- monoclinic ordered LiGa₀.₅Al₀.₅O₂ (010) surface in C2/m, 5.7 Å thick film: DFT-PBEsol ionization potential (IP) 6.18 eV
- tetragonal GaN in I4̄m2, point defect Ge_N, biaxial ε∥ = -2.4% on (001), doping level 1/16: DFT-r2SCAN (remark: doubtful) net spin magnetisation per cell 1 Bohr magnetons
- tetragonal Pb₃ZrTi₂O₉ in P4mm, neutral point defect V_Ti (site 1 of 2), 30 atoms/cell: DFT (LDA) mean radial displacement of the defect's first coordination shell (positive outward) 0.121 Å, largest displacement of a host atom 0.317 Å
- CuPt-type In₀.₅Al₀.₅P: PBEsol+D3(BJ) volume 22.6 A^3/atom
- quartz (SiO₂) in P3₂21, (0001) surface, 7.3 Å thick film: DFT-PBEsol EA 4.92 eV; vs lab value: SiO2 (phase not stated): electron affinity = 0.9 eV
- Si3C in R-3m, neutral Si vacancy (next to 3 C), 32-atom cell, Si-rich: TPSS (remark: doubtful: it includes the strain energy of another functional's geometry) defect formation energy 3.27 eV
- trigonal In₃P₂As in P3m1: HSE06@PBE calculated energy gap 1.06 eV
- rhombohedral PdZnAl₄ in R3̄m: DFT-PBEsol D(E) averaged from about 0.2 eV below to about 0.2 eV above EF 0.306 states/eV per atom
- orthorhombic ordered W₀.₅Mo₀.₅Se₂ in Pmmn, freestanding sheet, 1-layer-thick film: r²SCAN+rVV10 ionization potential (IP) 5.42 eV
- tetragonal CsFe₂SiAs (100) surface in I4mm, 7.3 Å thick film: DFT-PBE net magnetization 0.74 μ_B/atom
- L12 PtNi₃ in Pm3̄m, point defect Zn_Pt, 1 out of 8: PET-OMat-S (machine-learned potential) substitutional energy -0.18 eV
- monoclinic ScIn₂Al₃Mg₃O₁₂ in Cm: DFT-PBEsol (remark: doubtful) hole eff. mass (directional harmonic avg.) 2.314 m_0
- ZrSnS₄, point defect Ga_Sn in a sheet, 25% Ga substitution: MS2 work function Φ 6.97 eV
- Ge2BiSbTe5 in Cm, (010) surface, 9.1 Å film: DFT-PBEsol mean NN distance 2.801 Å, slab thickness d between the centres of the outermost atoms 6.683 Å, minimum distance between any two atoms 2.682 Å
- trigonal RhCo₂ in P3̄m1: PET-OMat-S (machine-learned potential) incompressibility 188 GPa
- trigonal InGaAlAs₃ (112̄0) surface in P3m1, 4.2 Å thick film: DFT-PBE calculated direct band gap 1.765 eV